Computed values

melt-quenched amorphous InGaZnO<sub>4</sub> (quench rate 270 K/ps), O atom (of a hydroxyl; neighbours Zn at 2.09 Å (which has 4 O), In at 2.18 Å (5 O), In at 2.23 Å (5 O); H at 1.027 Å; 1.03 Å from the defect) at interstitial H (charge +1; as a hydroxyl; nearest metals In at 2.4 Å, In at 2.6 Å, Zn at 2.8 Å, Zn at 2.8 Å and Ga at 2.8 Å), broadening of 1 eV, energy axis shifted so the ZnO peak matches experiment; r2SCAN with half a core hole (remark: such values missed their lab check; a learned potential made the glass); photon energy at which the O K-edge absorption cross section first reaches 0.25 Mb: 532.80 eV; intensity-weighted mean energy of the O K-edge absorption (528–548 eV): 540.07 eV; E<sub>peak</sub> (O K-edge XAS, peak 1 of 4): 534.6 eV; O K-edge NEXAFS peak energy (2nd peak out of 4): 537.8 eV; hν at O K-edge XAS peak 3 of 4: 541.7 eV; position of the 4th of 4 absorption peaks at the O K edge: 545.9 eV